Relaxed structures from a DFT study of P substituting for Ti at the coincidence interface of C54 TiSi2(001) with Ta-terminated WC-type TaN(0001)

They can include metastable forms and reference structures, such as a clean host or a free molecule. Learned potentials proposed many of the starting structures, and made any amorphous part.

A periodic cell (N57PSi84Ta76Ti41), relaxed in r2SCAN with the first 59 atoms held:
259
Lattice="11.873 4.1324 0 2.3153 12.3972 0 0.4343 0.3208 24.1686" pbc="T T T"
Si 9.677 5.184 0.043
Si 1.862 6.778 0.019
Si 11.534 9.243 0.044
Si 6.886 9.517 0.03
Si 9.254 13.651 0
Si 4.654 2.365 0.056
Si 4.646 5.151 0.074
Si 6.914 6.719 0.055
Si 11.966 6.687 0.053
Ti 7.105 4.066 0.214
Ti 4.449 7.797 0.209
Si 2.211 9.549 0.192
Ti 6.93 12.13 0.25
Si 11.642 14.684 0.176
Ti 2.358 3.856 0.275
Ti 9.185 8.05 0.252
Ti 11.47 12.011 0.262
Ti 2.332 12.211 0.251
Si 2.337 1.17 0.476
Si 9.191 10.695 0.472
N 4.454 2.196 20.539
N 1.575 2.393 20.547
N 8.96 4.377 20.502
N 6.085 4.59 20.497
N 3.201 4.788 20.518
N 10.556 6.762 20.51
N 7.686 6.989 20.485
N 4.837 7.207 20.481
N 1.982 7.398 20.511
N 12.201 9.172 20.499
N 9.325 9.377 20.541
N 6.466 9.595 20.469
N 3.54 9.807 20.475
N 8.063 11.978 20.526
N 5.159 12.203 20.525
N 12.563 14.166 20.527
N 9.671 14.342 20.477
N 14.159 16.542 20.509
N 10.945 11.767 20.552
Ta 7.452 3.585 21.884
Ta 4.952 8.907 21.865
Ta 6.556 11.261 21.943
Ta 8.157 13.649 21.947
Ta 4.6 3.892 22.011
Ta 1.677 4.059 21.974
Ta 11.893 5.793 21.985
Ta 8.993 6.063 21.969
Ta 6.201 6.26 21.992
Ta 3.402 6.442 21.974
Ta 10.73 8.451 21.969
Ta 7.803 8.623 21.984
Ta 2.095 9.028 22.011
Ta 12.369 10.837 21.98
Ta 3.634 11.432 21.972
Ta 11.091 13.462 21.982
Ta 12.641 15.888 22.016
Ta 2.965 1.464 22.104
Ta 9.436 11.041 22.095
Si 5.025 10.939 24.163
Ti 3.349 5.886 2.213
Ti 8.171 5.888 2.209
Si 8.233 3.144 2.306
Si 0.963 4.519 2.295
Si 5.733 4.481 2.286
Si 10.525 4.466 2.309
Si 5.783 7.284 2.283
Si 10.553 7.264 2.258
Si 3.279 8.625 2.296
Ti 5.709 10.012 2.283
Si 12.847 11.435 2.322
Ti 8.116 14.16 2.305
Ti 1.012 1.783 2.394
Si 3.473 3.115 2.379
Si 8.043 8.66 2.361
Ti 10.498 9.992 2.388
Si 3.409 11.414 2.377
Si 8.08 11.428 2.422
Si 5.744 12.749 2.422
Si 10.425 12.761 2.409
Ti 12.851 14.154 2.374
Si 3.357 4.503 4.447
Si 8.123 4.496 4.437
Ti 5.771 5.865 4.442
Ti 10.54 5.877 4.427
Si 3.416 7.242 4.422
Si 8.187 7.244 4.412
Si 5.698 8.594 4.42
Ti 3.419 1.749 4.518
Si 1.066 3.175 4.49
Si 5.844 3.157 4.46
Si 10.476 8.581 4.476
Ti 3.356 9.983 4.46
Ti 8.111 10.001 4.496
Ti 12.879 10.007 4.467
Si 5.754 11.364 4.476
Si 10.517 11.39 4.495
Si 3.319 12.746 4.477
Si 12.837 12.747 4.482
Si 8.082 12.776 4.492
Ti 10.484 14.168 4.495
Si 12.881 15.538 4.484
Si 9.281 6.486 6.548
Ti 6.929 7.89 6.532
Si 2.148 2.401 6.624
Ti 4.587 3.765 6.595
Ti 9.33 3.769 6.622
Si 2.232 5.135 6.615
Si 6.987 5.143 6.608
Si 11.734 5.198 6.576
Si 4.511 6.495 6.578
Ti 2.182 7.874 6.585
Ti 11.684 7.909 6.617
Si 4.587 9.263 6.554
Si 9.346 9.291 6.579
Si 2.138 10.641 6.576
Si 11.65 10.648 6.613
Si 6.883 10.686 6.59
Ti 4.534 12.041 6.573
Ti 9.289 12.044 6.594
Si 6.971 13.426 6.638
Si 11.707 13.415 6.609
Si 9.217 14.782 6.648
Si 6.912 9.295 8.611
Si 4.532 10.607 8.64
Si 2.246 0.993 8.695
Si 4.368 2.36 8.703
Si 4.665 5.167 8.719
Si 6.892 6.527 8.672
Ti 4.552 7.883 8.746
Ti 9.355 7.864 8.659
Si 2.239 9.282 8.682
Si 9.272 10.625 8.696
Si 9.572 13.385 8.696
Ti 14.009 16.188 8.667
Ti 2.218 3.74 8.839
Si 9.38 5.168 8.76
Si 2.156 6.46 8.752
Si 11.665 6.514 8.771
Si 11.73 9.301 8.762
Ti 6.919 12.015 8.809
Ti 11.729 12.023 8.77
Si 11.647 14.767 8.786
Ti 6.999 3.751 8.857
P 8.096 13.961 10.275
Si 8.009 8.516 10.559
Si 3.367 11.317 10.611
Ti 1.151 1.65 10.819
Ti 3.468 5.642 10.834
Ti 8.034 5.9 10.802
Ti 10.321 9.806 10.816
Ti 5.728 9.955 10.797
Ti 12.951 14.105 10.835
Si 13.218 11.424 10.936
Si 10.726 4.585 11.002
Si 10.376 7.121 11.049
Si 5.744 7.343 10.974
Si 12.645 8.601 11.01
Si 8.608 3.182 11.135
Si 5.846 4.551 11.121
Si 3.467 8.506 11.083
Si 8.06 10.966 11.104
Si 5.491 12.466 11.136
Si 3.155 3.155 11.172
Si 10.896 12.258 11.154
Ta 7.835 8.679 13.126
Ta 9.488 11.127 13.247
Ta 3.684 11.481 13.159
Ta 8.158 13.721 13.155
Ta 2.946 1.511 13.259
Ta 7.399 3.716 13.297
Ta 4.538 3.909 13.274
Ta 1.732 4.074 13.329
Ta 11.91 5.808 13.285
Ta 9.105 6.072 13.282
Ta 6.174 6.248 13.259
Ta 3.273 6.548 13.338
Ta 10.75 8.454 13.273
Ta 4.95 8.852 13.281
Ta 2.041 9.086 13.297
Ta 12.307 10.832 13.261
Ta 6.557 11.292 13.274
Ta 11.045 13.565 13.278
Ta 12.639 15.826 13.296
N 4.471 2.214 14.715
N 8.951 4.39 14.744
N 7.705 7.01 14.694
N 9.323 9.406 14.679
N 6.454 9.615 14.692
N 3.558 9.833 14.721
N 10.946 11.814 14.732
N 8.059 12.038 14.698
N 5.161 12.22 14.707
N 9.63 14.409 14.722
N 14.158 16.556 14.725
N 1.573 2.414 14.75
N 6.051 4.623 14.753
N 3.199 4.846 14.769
N 10.581 6.795 14.755
N 4.824 7.212 14.754
N 1.913 7.44 14.777
N 12.209 9.174 14.758
N 12.554 14.178 14.761
Ta 7.825 8.671 16.134
Ta 2.967 1.482 16.173
Ta 7.457 3.663 16.172
Ta 4.576 3.876 16.182
Ta 1.699 4.092 16.195
Ta 11.959 5.833 16.181
Ta 9.078 6.06 16.17
Ta 6.203 6.28 16.167
Ta 3.317 6.491 16.193
Ta 10.695 8.452 16.174
Ta 4.944 8.886 16.159
Ta 2.056 9.103 16.184
Ta 12.309 10.844 16.184
Ta 9.433 11.065 16.157
Ta 6.558 11.278 16.151
Ta 3.672 11.491 16.152
Ta 11.04 13.453 16.177
Ta 8.16 13.67 16.152
Ta 12.658 15.843 16.182
N 4.463 2.201 17.627
N 1.586 2.417 17.637
N 8.963 4.383 17.62
N 6.08 4.599 17.62
N 3.201 4.812 17.636
N 10.578 6.777 17.624
N 7.702 7 17.61
N 4.825 7.212 17.616
N 1.939 7.428 17.634
N 12.195 9.168 17.633
N 9.317 9.393 17.613
N 6.446 9.608 17.599
N 3.558 9.825 17.612
N 10.929 11.777 17.627
N 8.055 11.996 17.612
N 5.169 12.214 17.617
N 12.547 14.169 17.63
N 9.659 14.382 17.617
N 14.162 16.559 17.623
Ta 4.943 8.876 19.045
Ta 2.964 1.472 19.097
Ta 7.464 3.646 19.058
Ta 4.581 3.861 19.081
Ta 1.701 4.081 19.087
Ta 11.955 5.825 19.082
Ta 9.079 6.046 19.068
Ta 6.201 6.261 19.06
Ta 3.326 6.472 19.076
Ta 10.696 8.441 19.077
Ta 7.825 8.663 19.056
Ta 2.058 9.09 19.077
Ta 12.318 10.829 19.083
Ta 9.439 11.047 19.09
Ta 6.557 11.268 19.06
Ta 3.67 11.484 19.065
Ta 11.051 13.432 19.077
Ta 8.165 13.649 19.068
Ta 12.661 15.828 19.079

A slab (N57PSi84Ta76Ti41), relaxed in r2SCAN with the first 59 atoms held:
259
Lattice="11.873 4.1324 0 2.3153 12.3972 0 0 0 34.83" pbc="T T F"
N 11.844 4.145 13.745
N 8.96 4.377 13.738
N 6.085 4.59 13.733
N 10.556 6.762 13.746
N 7.686 6.989 13.722
N 4.837 7.207 13.717
N 1.982 7.398 13.747
N 12.201 9.172 13.735
N 6.466 9.595 13.705
N 3.54 9.807 13.711
N 9.671 14.342 13.713
N 4.454 2.196 13.775
N 1.575 2.393 13.783
N 3.201 4.788 13.755
N 9.325 9.377 13.777
N 10.945 11.767 13.788
N 8.063 11.978 13.762
N 5.159 12.203 13.761
N 12.563 14.166 13.763
Ta 7.452 3.585 15.12
Ta 4.952 8.907 15.101
Ta 4.6 3.892 15.247
Ta 1.677 4.059 15.21
Ta 11.893 5.793 15.221
Ta 8.993 6.063 15.205
Ta 6.201 6.26 15.228
Ta 3.402 6.442 15.21
Ta 10.73 8.451 15.205
Ta 7.803 8.623 15.22
Ta 2.095 9.028 15.248
Ta 12.369 10.837 15.216
Ta 6.556 11.261 15.179
Ta 3.634 11.432 15.209
Ta 11.091 13.462 15.218
Ta 8.157 13.649 15.183
Ta 2.965 1.464 15.34
Ta 9.436 11.041 15.331
Ta 12.641 15.888 15.252
Si 10.111 5.504 17.448
Si 2.297 7.098 17.423
Si 11.968 9.564 17.449
Si 7.32 9.838 17.435
Si 5.025 10.939 17.399
Si 9.688 13.972 17.405
Si 5.088 2.686 17.46
Si 5.08 5.472 17.479
Si 7.348 7.04 17.46
Si 12.4 7.008 17.458
Ti 7.539 4.386 17.619
Ti 4.884 8.118 17.614
Si 2.646 9.87 17.597
Si 12.076 15.005 17.581
Ti 2.792 4.176 17.679
Ti 9.619 8.371 17.657
Ti 11.904 12.332 17.666
Ti 2.766 12.532 17.655
Ti 7.364 12.45 17.655
Si 2.771 1.491 17.88
Si 9.625 11.016 17.877
P 4.487 2.195 4.674
Ta 2.936 1.453 6.485
Ta 7.465 3.642 6.503
Ta 4.592 3.903 6.482
Ta 1.709 4.075 6.511
Ta 11.944 5.804 6.516
Ta 9.071 6.032 6.501
Ta 6.203 6.281 6.509
Ta 3.331 6.488 6.511
Ta 10.711 8.417 6.505
Ta 7.825 8.662 6.5
Ta 4.941 8.888 6.503
Ta 2.058 9.081 6.502
Ta 12.334 10.807 6.511
Ta 9.46 11.026 6.517
Ta 6.557 11.261 6.506
Ta 3.653 11.475 6.512
Ta 11.062 13.412 6.515
Ta 8.205 13.622 6.484
Ta 12.645 15.814 6.509
N 4.471 2.193 7.944
N 1.58 2.411 7.99
N 11.838 4.149 7.986
N 8.956 4.364 7.973
N 6.092 4.594 7.982
N 3.203 4.811 7.986
N 10.578 6.758 7.982
N 7.704 6.987 7.976
N 4.824 7.206 7.979
N 1.946 7.414 7.984
N 12.21 9.145 7.98
N 9.327 9.369 7.982
N 6.442 9.603 7.972
N 3.553 9.811 7.981
N 10.943 11.755 7.988
N 8.061 11.971 7.987
N 5.167 12.194 7.986
N 12.548 14.151 7.985
N 9.677 14.37 7.986
Ta 2.971 1.469 9.4
Ta 7.465 3.641 9.396
Ta 4.587 3.859 9.394
Ta 1.709 4.075 9.407
Ta 11.961 5.817 9.41
Ta 9.081 6.036 9.399
Ta 6.203 6.256 9.398
Ta 3.325 6.471 9.403
Ta 10.701 8.426 9.405
Ta 7.823 8.65 9.398
Ta 4.939 8.87 9.394
Ta 2.058 9.08 9.403
Ta 12.32 10.817 9.409
Ta 9.439 11.037 9.412
Ta 6.555 11.261 9.4
Ta 3.669 11.477 9.405
Ta 11.051 13.426 9.408
Ta 8.168 13.646 9.395
Ta 12.66 15.821 9.405
N 4.824 7.198 10.848
N 6.443 9.595 10.848
N 4.466 2.191 10.859
N 1.59 2.407 10.868
N 11.843 4.151 10.863
N 8.966 4.368 10.852
N 6.083 4.584 10.851
N 3.206 4.798 10.859
N 10.58 6.762 10.86
N 7.703 6.982 10.852
N 1.945 7.413 10.86
N 12.201 9.152 10.863
N 9.323 9.374 10.861
N 3.554 9.808 10.851
N 10.937 11.76 10.868
N 8.058 11.981 10.86
N 5.171 12.206 10.862
N 12.551 14.154 10.862
N 9.667 14.368 10.854
Ta 2.966 1.468 12.331
Ta 7.466 3.639 12.291
Ta 4.583 3.855 12.31
Ta 1.705 4.074 12.316
Ta 11.957 5.819 12.316
Ta 9.081 6.037 12.303
Ta 6.2 6.252 12.295
Ta 3.327 6.464 12.304
Ta 10.699 8.432 12.313
Ta 7.825 8.654 12.3
Ta 4.942 8.867 12.283
Ta 2.059 9.081 12.309
Ta 12.322 10.82 12.315
Ta 9.443 11.039 12.332
Ta 6.557 11.262 12.302
Ta 3.67 11.478 12.305
Ta 11.053 13.424 12.312
Ta 8.168 13.643 12.304
Ta 12.661 15.821 12.312
Ti 3.791 6.248 19.62
Ti 8.611 6.254 19.616
Si 8.683 3.511 19.708
Si 6.18 4.838 19.691
Si 10.969 4.836 19.717
Si 1.407 4.874 19.688
Si 10.996 7.624 19.674
Si 6.227 7.657 19.69
Si 3.729 8.992 19.703
Ti 6.158 10.381 19.698
Si 13.295 11.812 19.72
Ti 8.563 14.52 19.718
Ti 1.458 2.143 19.799
Si 3.916 3.471 19.784
Si 8.493 9.03 19.771
Ti 10.948 10.363 19.798
Si 3.855 11.78 19.79
Si 8.54 11.804 19.836
Si 6.192 13.106 19.834
Si 10.863 13.129 19.812
Ti 13.299 14.52 19.775
Si 3.802 4.87 21.846
Si 8.543 4.876 21.828
Ti 6.202 6.247 21.834
Ti 1.43 6.254 21.845
Si 3.84 7.626 21.819
Si 8.608 7.625 21.827
Si 6.13 8.974 21.842
Si 1.454 0.72 21.897
Ti 3.866 2.117 21.924
Si 1.507 3.544 21.889
Si 6.277 3.527 21.891
Ti 10.977 6.247 21.853
Si 10.907 8.954 21.88
Ti 3.787 10.367 21.876
Ti 8.542 10.377 21.914
Si 6.208 11.745 21.907
Si 10.934 11.787 21.907
Si 13.262 13.126 21.88
Si 8.505 13.151 21.942
Ti 10.911 14.551 21.895
Si 13.321 15.914 21.886
Si 4.982 6.94 23.944
Si 0.307 1.435 24.016
Si 2.615 2.79 23.994
Ti 4.998 4.16 24.028
Ti 9.756 4.184 23.992
Si 2.661 5.581 23.963
Si 7.408 5.562 23.997
Si 9.726 6.916 23.954
Ti 2.627 8.318 23.984
Ti 7.382 8.315 23.972
Ti 12.138 8.311 24.009
Si 5.034 9.716 23.964
Si 9.789 9.687 23.985
Si 2.572 11.072 24.013
Si 7.352 11.078 24.049
Si 12.103 11.051 23.982
Ti 4.994 12.456 24.017
Si 12.128 13.844 23.983
Si 7.337 2.781 24.062
Ti 9.753 12.481 24.063
Si 7.41 13.863 24.094
Si 2.653 1.475 26.118
Ti 2.633 4.189 26.088
Si 4.947 5.622 26.086
Si 9.761 5.583 26.098
Si 2.569 6.934 26.127
Si 7.301 6.94 26.115
Si 12.086 6.932 26.149
Ti 4.999 8.339 26.083
Ti 9.754 8.284 26.097
Si 2.667 9.694 26.134
Si 7.448 9.684 26.133
Si 12.185 9.704 26.145
Si 4.997 11.046 26.114
Si 9.814 11.009 26.116
Ti 12.119 12.451 26.091
Si 12.11 15.168 26.096
Ti 7.404 4.216 26.218
Ti 2.6 12.448 26.201
Ti 7.354 12.423 26.247
Si 5.103 2.792 26.368
Si 9.654 13.859 26.383
Si 8.827 3.387 28.214
Si 5.929 5.024 28.183
Si 10.778 5.007 28.242
Ti 8.457 6.183 28.214
Ti 6.287 10.435 28.227
Si 8.816 11.582 28.21
Si 13.311 11.842 28.247
Si 5.906 13.223 28.239
Ti 13.367 14.561 28.244
Ti 1.386 2.079 28.259
Si 3.71 3.575 28.334
Si 1.456 4.791 28.257
Ti 3.751 6.298 28.285
Si 10.904 7.645 28.295
Si 6.158 7.718 28.281
Si 8.586 8.902 28.294
Si 3.851 8.979 28.283
Ti 11.011 10.335 28.303
Si 3.964 11.617 28.256
Si 11.043 13.057 28.34

A slab (N57PSi84Ta76Ti41), relaxed in r2SCAN with the first 59 atoms held:
259
Lattice="11.873 4.1324 0 2.3153 12.3972 0 0 0 34.83" pbc="T T F"
N 11.844 4.145 13.745
N 8.96 4.377 13.738
N 6.085 4.59 13.733
N 10.556 6.762 13.746
N 7.686 6.989 13.722
N 4.837 7.207 13.717
N 1.982 7.398 13.747
N 12.201 9.172 13.735
N 6.466 9.595 13.705
N 3.54 9.807 13.711
N 9.671 14.342 13.713
N 4.454 2.196 13.775
N 1.575 2.393 13.783
N 3.201 4.788 13.755
N 9.325 9.377 13.777
N 10.945 11.767 13.788
N 8.063 11.978 13.762
N 5.159 12.203 13.761
N 12.563 14.166 13.763
Ta 7.452 3.585 15.12
Ta 4.952 8.907 15.101
Ta 4.6 3.892 15.247
Ta 1.677 4.059 15.21
Ta 11.893 5.793 15.221
Ta 8.993 6.063 15.205
Ta 6.201 6.26 15.228
Ta 3.402 6.442 15.21
Ta 10.73 8.451 15.205
Ta 7.803 8.623 15.22
Ta 2.095 9.028 15.248
Ta 12.369 10.837 15.216
Ta 6.556 11.261 15.179
Ta 3.634 11.432 15.209
Ta 11.091 13.462 15.218
Ta 8.157 13.649 15.183
Ta 2.965 1.464 15.34
Ta 9.436 11.041 15.331
Ta 12.641 15.888 15.252
Si 10.111 5.504 17.448
Si 2.297 7.098 17.423
Si 11.968 9.564 17.449
Si 7.32 9.838 17.435
Si 5.025 10.939 17.399
Si 9.688 13.972 17.405
Si 5.088 2.686 17.46
Si 5.08 5.472 17.479
Si 7.348 7.04 17.46
Si 12.4 7.008 17.458
Ti 7.539 4.386 17.619
Ti 4.884 8.118 17.614
Si 2.646 9.87 17.597
Si 12.076 15.005 17.581
Ti 2.792 4.176 17.679
Ti 9.619 8.371 17.657
Ti 11.904 12.332 17.666
Ti 2.766 12.532 17.655
Ti 7.364 12.45 17.655
Si 2.771 1.491 17.88
Si 9.625 11.016 17.877
Ta 2.973 1.469 6.51
Ta 7.469 3.642 6.503
Ta 4.588 3.86 6.507
Ta 1.707 4.078 6.51
Ta 11.966 5.819 6.509
Ta 9.086 6.036 6.504
Ta 6.204 6.253 6.501
Ta 3.323 6.47 6.504
Ta 10.701 8.429 6.508
Ta 7.821 8.647 6.503
Ta 4.939 8.864 6.5
Ta 2.058 9.081 6.504
Ta 12.316 10.82 6.508
Ta 9.436 11.039 6.509
Ta 6.555 11.258 6.506
Ta 3.674 11.475 6.506
Ta 11.05 13.43 6.507
Ta 8.169 13.648 6.508
Ta 12.666 15.823 6.506
N 4.471 2.192 7.983
N 1.591 2.411 7.985
N 11.849 4.152 7.981
N 8.969 4.368 7.977
N 6.086 4.585 7.977
N 3.206 4.802 7.981
N 10.585 6.762 7.981
N 7.704 6.979 7.975
N 4.822 7.195 7.974
N 1.941 7.413 7.979
N 12.2 9.153 7.983
N 9.32 9.373 7.981
N 6.439 9.59 7.975
N 3.556 9.807 7.976
N 10.934 11.763 7.983
N 8.055 11.981 7.982
N 5.172 12.2 7.981
N 12.549 14.155 7.98
N 9.668 14.371 7.98
Ta 2.971 1.469 9.411
Ta 7.468 3.642 9.397
Ta 4.586 3.859 9.404
Ta 1.706 4.077 9.408
Ta 11.964 5.819 9.407
Ta 9.084 6.036 9.399
Ta 6.204 6.253 9.395
Ta 3.322 6.469 9.399
Ta 10.7 8.429 9.405
Ta 7.821 8.647 9.398
Ta 4.939 8.864 9.392
Ta 2.057 9.08 9.4
Ta 12.316 10.82 9.406
Ta 9.436 11.039 9.409
Ta 6.554 11.258 9.401
Ta 3.672 11.475 9.402
Ta 11.05 13.429 9.404
Ta 8.168 13.647 9.405
Ta 12.665 15.823 9.402
N 4.823 7.195 10.845
N 6.442 9.592 10.847
N 3.555 9.808 10.849
N 4.466 2.191 10.867
N 1.59 2.408 10.869
N 11.846 4.152 10.86
N 8.968 4.368 10.852
N 6.084 4.584 10.852
N 3.205 4.799 10.859
N 10.582 6.762 10.859
N 7.703 6.98 10.851
N 1.944 7.412 10.858
N 12.2 9.154 10.862
N 9.322 9.376 10.861
N 10.935 11.762 10.865
N 8.057 11.98 10.861
N 5.171 12.204 10.863
N 12.551 14.155 10.86
N 9.668 14.368 10.855
Ta 2.965 1.468 12.335
Ta 7.466 3.639 12.291
Ta 4.583 3.855 12.313
Ta 1.704 4.075 12.317
Ta 11.957 5.819 12.316
Ta 9.082 6.037 12.303
Ta 6.2 6.252 12.294
Ta 3.327 6.464 12.304
Ta 10.699 8.433 12.312
Ta 7.825 8.654 12.299
Ta 4.942 8.866 12.281
Ta 2.059 9.081 12.308
Ta 12.321 10.821 12.314
Ta 9.443 11.039 12.332
Ta 6.557 11.261 12.303
Ta 3.67 11.477 12.304
Ta 11.054 13.424 12.311
Ta 8.168 13.643 12.307
Ta 12.662 15.821 12.311
Ti 3.793 6.251 19.608
Ti 8.613 6.256 19.622
Si 8.681 3.505 19.716
Si 6.184 4.841 19.689
Si 10.97 4.838 19.718
Si 1.405 4.878 19.689
Si 10.998 7.63 19.682
Si 6.23 7.655 19.691
Si 3.725 8.992 19.697
Ti 6.157 10.375 19.694
Si 13.294 11.808 19.723
Ti 8.561 14.519 19.719
Ti 1.455 2.145 19.792
Si 3.914 3.473 19.774
Si 8.486 9.027 19.782
Ti 10.944 10.357 19.807
Si 3.854 11.774 19.781
Si 8.535 11.786 19.839
Si 6.192 13.1 19.83
Si 10.861 13.127 19.815
Ti 13.298 14.518 19.774
Si 3.791 4.881 21.82
Si 8.539 4.873 21.833
Ti 6.204 6.246 21.834
Si 3.844 7.627 21.809
Si 8.622 7.63 21.842
Si 6.131 8.97 21.85
Si 1.453 0.719 21.876
Ti 3.861 2.119 21.908
Si 1.495 3.546 21.876
Si 6.276 3.528 21.874
Ti 1.42 6.259 21.857
Ti 10.961 6.253 21.857
Si 10.892 8.956 21.909
Ti 3.792 10.361 21.866
Ti 8.552 10.369 21.941
Si 6.207 11.736 21.899
Si 10.948 11.778 21.914
Si 8.512 13.149 21.924
Si 13.254 13.128 21.88
Ti 10.915 14.543 21.915
Si 13.317 15.91 21.884
Si 2.662 5.589 23.943
Si 4.967 6.934 23.944
Si 0.31 1.435 23.975
Si 2.606 2.782 23.967
Ti 4.998 4.191 23.979
Ti 9.762 4.184 23.984
Si 7.433 5.577 24.018
Si 9.719 6.926 24.034
Ti 2.635 8.321 23.967
Ti 7.388 8.321 23.974
Ti 12.153 8.311 24.013
Si 5.031 9.713 23.978
Si 2.572 11.05 23.984
Si 12.096 11.065 24.034
Ti 4.971 12.437 23.991
Ti 9.733 12.45 24.031
Si 12.122 13.814 24.043
Si 7.368 2.815 24.069
Si 9.791 9.686 24.082
Si 7.348 11.079 24.067
Si 7.376 13.829 24.051
Ti 2.638 4.189 26.047
Si 2.686 1.44 26.108
Si 4.957 2.835 26.125
Si 9.999 5.533 26.093
Si 5.051 5.597 26.113
Si 2.592 6.934 26.087
Si 12.105 6.902 26.141
Si 7.152 6.967 26.081
Ti 4.973 8.312 26.115
Si 2.666 9.672 26.13
Si 7.246 9.68 26.102
Si 12.191 9.678 26.133
Si 4.924 11.084 26.143
Si 9.849 11.077 26.141
Ti 2.618 12.447 26.128
Si 9.616 13.827 26.136
Si 12.218 15.207 26.096
Ti 12.094 12.458 26.242
Ti 7.378 4.217 26.253
Ti 9.777 8.285 26.267
Ti 7.373 12.441 26.257
P 8.568 6.247 27.649
Si 8.601 10.195 27.982
Si 10.865 14.707 27.982
Ti 3.799 6.261 28.237
Ti 1.48 2.107 28.259
Ti 6.069 2.165 28.265
Si 3.714 3.523 28.272
Si 5.795 4.744 28.312
Si 1.56 4.852 28.272
Si 1.675 7.662 28.262
Si 11.354 7.759 28.336
Si 3.757 8.995 28.313
Ti 11.082 10.335 28.274
Ti 6.084 10.388 28.285
Si 3.837 11.761 28.326
Si 5.915 13.094 28.277
Ti 13.381 14.503 28.277
Si 11.348 4.618 28.608
Si 5.806 7.872 28.596
Si 7.895 12.19 29.07
Si 11.574 12.706 29.06
